Computed values

Calculations on orthorhombic AsNS2Cl6 [Immm] (in the unit cell of SbNS2Cl6) with GW (G0W0 from HSE06) yield a calculated band gap of 4.14 eV.